According to HSE06 on r²SCAN geometries, Zn$_{2}$SnO$_{4}$ (P$_{4122}$) with 12.5% Mo substitution for Sn (1.5×10²¹ cm⁻³) (non-SOC calculation, ordered array of neutral impurities, host at its undoped r2SCAN lattice constants) (remark: not checked against measurements) has a spin magnetic moment per dopant atom of 2 Bohr magnetons, a local magnetic moment of Mo of 1.71 Bohr magnetons and a magnetic moment on the neighbours of Mo of 0.07 Bohr magnetons.
According to TASK on r²SCAN+rVV10 geometries, γ-InSe (R3m) doped with Sn on 6.25% of the In sites (1.1×10²¹ cm⁻³) (bulk layered, fixed cell of the undoped crystal (r2SCAN+rVV10), periodic neutral dopants, upper-half site (along z) with 3 Se and 1 In nearest neighbors, 3m site, SOC excluded) (remark: not checked against measurements; another form is close in energy, and other methods may prefer it; its carriers are neither clearly free nor bound) has a spin magnetic moment per dopant atom of 0.54 Bohr magnetons, a local magnetic moment of Sn of 0.08 Bohr magnetons and a magnetic moment on the neighbours of Sn of 0.20 Bohr magnetons.
According to r2SCAN, Zn$_{2}$SnO$_{4}$ (P$_{4122}$) with 12.5% Mo substitution for Zn (3.1×10²¹ cm⁻³) (periodically repeated neutral dopants, site with 6 O neighbors, r2SCAN lattice constants of the pristine host, no SOC) (remark: not checked against measurements) has a spin magnetic moment per dopant atom of 2.99 Bohr magnetons, a local magnetic moment of Mo of 2.49 Bohr magnetons and a magnetic moment on the neighbours of Mo of 0.15 Bohr magnetons.
At the LAK on r²SCAN geometries level, Cd-doped 4H-SiC (P6₃mc, 1.3×10²¹ cm⁻³, 2.78% of Si sites substituted) (neutral dopants periodically arranged on hexagonal sites (4 C neighbors, symmetry 3m), undoped lattice constants from r2SCAN, SOC omitted) (remark: not checked against measurements; another form is close in energy, and other methods may prefer it) shows a spin magnetic moment per dopant atom of 2 Bohr magnetons, a local magnetic moment of Cd of 0.22 Bohr magnetons and a magnetic moment on the neighbours of Cd of 0.72 Bohr magnetons.
According to r2SCAN, Zn$_{2}$SnO$_{4}$ (P$_{4122}$) with 12.5% Ta substitution for Zn (3.1×10²¹ cm⁻³) (periodically repeated neutral dopants, site with 6 O neighbors and point symmetry 1, r2SCAN lattice constants of the pristine host, no SOC) (remark: not checked against measurements; its carriers are neither clearly free nor bound) has a spin magnetic moment per dopant atom of 0.87 Bohr magnetons, a local magnetic moment of Ta of 0.59 Bohr magnetons and a magnetic moment on the neighbours of Ta of 0.04 Bohr magnetons.
At the LAK on r²SCAN geometries level, α-Ga2O3 (R-3c) with Mo on 3.12% of the Ga sites (1.3×10²¹ cm⁻³) (periodic array of neutral dopants, at the undoped r2SCAN lattice, no spin-orbit coupling) (remark: not checked against measurements) shows a spin magnetic moment per dopant atom of 3 Bohr magnetons, a local magnetic moment of Mo of 2.51 Bohr magnetons and a magnetic moment on the neighbours of Mo of 0.14 Bohr magnetons.
At the LAK on r²SCAN geometries level, AlAs (F-43m) with Sn on 6.25% of the Al sites (1.4×10²¹ cm⁻³) (periodic array of neutral dopants, at the undoped r2SCAN lattice, no spin-orbit coupling) (remark: not checked against measurements; its carriers are neither clearly free nor bound) shows a spin magnetic moment per dopant atom of 0.55 Bohr magnetons, a local magnetic moment of Sn of 0.08 Bohr magnetons and a magnetic moment on the neighbours of Sn of 0.12 Bohr magnetons.
According to HSE06 on r²SCAN geometries, α-Ga2O3 (R-3c) with Ti on 6.25% of the Ga sites (2.6×10²¹ cm⁻³) (periodic array of neutral dopants, at the undoped r2SCAN lattice, site symmetry 1, no spin-orbit coupling) (remark: not checked against measurements; another form is close in energy, and other methods may prefer it) has a spin magnetic moment per dopant atom of 1 Bohr magnetons, a local magnetic moment of Ti of 0.89 Bohr magnetons and a magnetic moment on the neighbours of Ti of -0.01 Bohr magnetons.